| crystal | space group | system | theory | remark | result |
|---|---|---|---|---|---|
| Pb$_{2}$InLiO$_{6}$ | R3, #146 | - | MGGAC | - | theoretical widest gap near the Fermi level 1.233 eV; theoretical gap between filled and empty levels 1.233 eV |
| α-zirconium(II) iodide | - | 2D slab, 4 layers thick | HSE06+D3 | - | electron affinity 3.61 eV |
| MoTi$_{3}$ | Imma, #74 | - | PET-OMAD-S (machine-learned potential) | - | volume 15.8 Å³/atom |
| RhSbS3 | P21/m | sheet, 2 layers | r2SCAN+D3(BJ)+SOC | - | ionization energy 5.06 eV |
| AlCu$_{3}$Pt$_{4}$ | C2/m, #12 | (100) surface plane, 9.9 Å thick layer | r²SCAN | - | surface energy 1.96 J/m2 |
| HgMg$_{2}$Se$_{3}$ | Cc, #9 | - | mBJ | - | mean electron effective mass 0.26 m_e |
| Ti2VC | P63/mmc | (11-20) surface, 7.3 Å film | PBEsol | - | surface energy 2.30 J/m2 |
| Sn$_{3}$Y$_{10}$As$_{3}$ | P$\bar{6}$2m, #189 | neutral antisite tin on the arsenic sublattice (Sn$_\text{As}$), 32-atom supercell | r²SCAN | - | density of states within about 0.4 eV of the Fermi level 0.641 states/eV per atom |
| ZnCd$_{3}$S$_{2}$Te$_{2}$ | P3m1, #156 | (11$\bar{2}$0) surface plane, 6.4 Å thick layer | N12-SX | - | theoretical smallest direct gap 2.658 eV |
| ScMg$_{15}$ | P$\bar{6}$m2, #187 | zinc substitutional on magnesium (Zn$_\text{Mg}$) (site 3 of 5), 1 out of 45 | PBEsol | - | substitution energy -0.04 eV |
| NiCo$_{8}$Fe$_{2}$Mn | Cmm2, #35 | neutral cobalt monovacancy (V$_\text{Co}$) (next to 8 Co, 2 Fe and 2 Mn), vs. pure elements, 36 atoms/cell | PBEsol | doubtful | formation energy 2.87 eV |
| Tl$_{2}$Li$_{3}$Br$_{5}$ | C2/m, #12 | neutral bromine monovacancy (V$_\text{Br}$) (site 3 of 3), vs. pure elements, 30 atoms/cell | r2SCAN+rVV10 | doubtful: it includes the strain energy of another functional's geometry | formation energy 3.80 eV |
| NaCaYF6 | P3 | neutral H interstitial, 27-atom cell | MS1 | - | net spin moment of the cell 1 μB; largest spin moment on one atom 0.395 μB |
| AlCo$_{5}$Ni$_{6}$ | Immm, #71 | - | PBEsol | - | density of states within about 0.4 eV of the Fermi level 1.114 states/eV per atom; spin polarisation near the Fermi level -63.23 %; largest spin moment on one atom 1.681 μB |
| Ni$_{2}$PtCo$_{3}$ | P3m1, #156 | - | HSE06 | - | density of states within about 0.2 eV of the Fermi level 0.327 states/eV per atom; spin polarisation near the Fermi level -32.08 %; largest spin moment on one atom 2.134 μB |
| Ta3W2Fe | P4/mmm | neutral W vacancy, 24-atom cell | r²SCAN | doubtful: the result may have an error that comes from the set-up or the analysis | mean outward shift of the defect site's first shell of neighbours -0.025 Å |